Q: What does PBEsol ΔSCF on HSE06 geometries give for an O atom (bonded to 2 Si at 1.61 to 1.62 Å with an angle of 131°; 3.4 Å from the defect's centre; 1.4 Å into the amorphous SiO2 from the interface) at a Si dangling bond (backed by three Si, a model of the Pb1 centre) (charge 0; spin moment 1 μB; 0.7 Å into the Si from the interface) in a stack of SiO2-on-silicon system with (001) substrate orientation (remark: atoms' shifts narrowly missed their lab check; one small model of the interface)?
A: The initial-state part of the O 1s shift (relative to the same atom without the defect) is -0.01 eV and the final-state (screening) part of the O 1s shift (relative to the same atom without the defect) is -0.03 eV.

Q: What does LC-ωPBE-D3(BJ)/SMD//B3LYP-D4 give for OH⁻-induced splitting of Si(CH3)3-NHSiH3 (SiCN model cluster) at its Si–N bond under aqueous conditions (3 further explicit waters, etchant at 1 mol/L, associative path) (remark: this method missed its lab check; ωB97M-V's Si-N barriers are far below those from measured etch rates)?
A: The Gibbs energy barrier at 25 °C (largest rise from the reactants or any minimum reached first) is 101.3 kJ/mol and the log10 of the Eyring rate per bond in s⁻¹ (25 °C, 1 mol/L of etchant) is -5.0.

Task: estimate the optB88-vdW on rev-vdW-DF2 geometries result for an ordered monolayer of the carboxylic acid C12H24O2 (R-COOH → RCOO* + ½ H2, R = undecyl) on clean W(110) (4.72 molecules per nm², 1 per cell) (remark: this kind of calculation missed its lab check; such changes were mostly too negative; noisy by about 0.05 eV).
Answer: change in work function on coating -2.11 eV

Task: estimate the rev-vdW-DF2 on r2SCAN+rVV10 geometries result for single Rh atom on freestanding pristine monolayer InSe (remark: the same calculation in r2SCAN+rVV10 missed its lab check).
Answer: binding energy (at its deepest site, against the free atom, positive if bound) 5.10 eV and energy relative to the free atom (at the transition state for passing through) -3.36 eV

Task: estimate the PBE0-D3(BJ) result for gaseous Al(C2H5)2(CH3O).
Answer: Al-C distance (centre to ligand) 1.954 Å, Al-O distance (centre to ligand) 1.697 Å, intrinsic atomic orbital charge on the central Al 1.23 e and Bader charge on the central Al 2.34 e

Task: estimate the r2SCAN+rVV10 result for perovskite SrTiO3:Mg,Nb (1 Mg_Ti + 2 Nb_Ti per 8 f.u.) (lowest arrangement found, stress-free, space group P1) (remark: not checked against measurements; its symmetry isn't settled).
Answer: share of O in the valence band edge 0.96, share of Ti in the conduction band edge 0.72, share of Nb in the conduction band edge 0.20 and share of O in the conduction band edge 0.07

Q: What does scalar-relativistic r2SCAN give for a pair of neutral Ar and Te atoms in vacuum (lowest electronic state found, relative to the separate atoms) (remark: not checked against measurements)?
A: The interaction energy (0.6 Å apart) is 989.3 eV, the interaction energy (0.7 Å apart) is 591.6 eV, the interaction energy (0.8 Å apart) is 373.5 eV, the interaction energy (0.9 Å apart) is 248.5 eV, the interaction energy (1 Å apart) is 169.4 eV and the interaction energy (1.1 Å apart) is 116.9 eV.

Q: What does r2SCAN meta-GGA give for Ca_Mo at the (112) CTB in Mo (Im-3m) (remark: not checked against measurements)?
A: The segregation energy (on the site nearest the fault plane, negative if bound) is -0.130 eV and the segregation energy (on the lowest site near the fault, negative if bound) is -0.210 eV.

Task: estimate the PBEsol ΔSCF on r2SCAN+rVV10 geometries result for an S atom (bonded to 3 Cu of the surface) of reacted COS (split into CO (on Cu) and S (on Cu)) on bare Cu(111) (coverage 1.14 per nm²) (remark: not checked against measurements; other products may be lower).
Answer: core-level S 2p3/2 binding-energy shift (relative to S bonded to C in gaseous COS, after adding the adsorbate-free surface's work function) -4.94 eV

Q: What does r2SCAN on r2SCAN+rVV10 geometries give for intact adsorbed GaCl3 on clean Ir(111) (coverage 0.98 per nm²) (remark: at best metastable, as a reacted form is lower)?
A: The work function with the adsorbate is 6.00 eV.

Q: What does one-shot HSE06 on r2SCAN+rVV10 orbitals and geometries give for a slab model of the monoclinic ZrO2 (111) surface (P21/c, free-standing, 10 cation layers) (bare) (remark: this method missed its lab check; the k-mesh can miss a band edge)?
A: The ionisation energy (from the bulk band edge, mean of both faces) is 7.97 eV.

Task: estimate the harmonic transition-state theory on rev-vdW-DF2 result for *Al(CH2CHCH2)Cl2 → *Al(CH2CHCH2)Cl + *Cl on the Al/Co-terminated CoAl(110) facet (remark: this method missed its lab check on barriers).
Answer: log10 of the forward rate constant in s⁻¹ (200 °C) 11.1, log10 of the forward rate constant in s⁻¹ (300 °C) 11.3, log10 of the forward rate constant in s⁻¹ (400 °C) 11.5, log10 of the backward rate constant in s⁻¹ (300 °C, per site at unit coverages) 9.9 and log10 of the reaction probability per collision from the gas (300 °C) 0.0

Task: estimate the r2SCAN meta-GGA result for an O atom (neighbours In at 2.04 Å (which has 6 O), In at 2.05 Å (5 O), In at 2.09 Å (5 O); 2.89 Å from the defect) at an O vacancy holding one H (charge +1; as H on metal; the missing O was bonded to 4 In; nearest metals In at 1.8 Å, In at 2.6 Å, In at 2.6 Å, In at 3.6 Å and In at 3.6 Å) in amorphous In2O3 (remark: not checked against measurements; a learned potential made the glass; includes a lasting rearrangement of the glass; without the cell's charged background, about 0.2 eV higher per unit of positive charge; with the core hole its sign may differ).
Answer: initial-state O 1s binding-energy shift (relative to its element's mean in the defect-free film) -0.47 eV and initial-state O 1s binding-energy shift (relative to the same atom without the defect) -0.99 eV

Q: What does r2SCAN+rVV10 give for a slab model of the monoclinic HfO2 (010) surface (P21/c, free-standing, 6 cation layers) (with 2 HCl taken up on each face per 26 Å² cell) (remark: not checked against measurements)?
A: The surface stress along the cell's 5.09 Å edge (positive if tensile) is -3.46 N/m, the surface stress perpendicular to the cell's 5.09 Å edge (positive if tensile) is -2.63 N/m and the magnitude of the shear surface stress along the cell's 5.09 Å edge is 0.53 N/m.

Q: What does ωB97M-V/C-PCM//B3LYP-D4 give for the reaction H2O2 + [B(OH)4]⁻ → H2O + [B(OH)3(OOH)]⁻ in aqueous solution (undissociated molecules at 1 mol/L in pure water, no explicit solvent) (remark: checked against only a few measurements)?
A: The Gibbs energy of reaction at 25 °C is -16.3 kJ/mol.

Q: What does LAK on r2SCAN geometries give for an In atom (neighbours O at 2.11, 2.12, 2.14, 2.15 and 2.16 Å; nearest metal Zn at 3.19 Å; 2.42 Å from the defect) at interstitial H (charge +1; as a hydroxyl; nearest metals Zn at 2.2 Å, Zn at 2.3 Å, In at 2.4 Å, Zn at 2.8 Å and In at 2.9 Å) in a-In-Zn-O (cation ratio In:Zn = 1:1) (remark: such values missed their lab check, which had only other elements; a learned potential made the glass)?
A: The quadrupole coupling C_Q of ¹¹⁵In is 223 MHz and the field-gradient asymmetry η is 0.40.